{"compound": "reactant adduct in the vapor-phase ligand-exchange step RhCl(CO)2 + SiH(CH3)3 → RhH(CO)2 + SiCl(CH3)3", "system": "spin multiplicity 1", "method": "PW6B95-D3(BJ)//ωB97X-D3(BJ)", "remark": "not checked against measurements", "enthalpy at 298 K relative to the separated reactants [kJ/mol]": -95.0}
{"compound": "solid Ni(C7H14NS2)2 (C7H14NS2 has SMILES CCCN(CCC)C(=S)[S-])", "system": "molecular crystal, sp. gr. P-1, Z_prim = 2, one ordered configuration of the disordered crystal", "method": "rev-vdW-DF2", "remark": "this method missed its lab check on differences between like compounds; melting and decomposition are ignored; this method overstates metal-organics' vapor pressures, on average over tenfold; a very soft mode may overstate the entropy and pressure; this functional's sublimation energies depend on the pseudopotentials", "log10 of the vapor pressure in Pa (25 °C)": -11.6, "log10 of the vapor pressure in Pa (200 °C)": 0.1, "log10 of the vapor pressure in Pa (250 °C)": 2.0, "log10 of the vapor pressure in Pa (300 °C)": 3.6, "sublimation temperature at a vapor pressure of 1 Torr [K]": 526}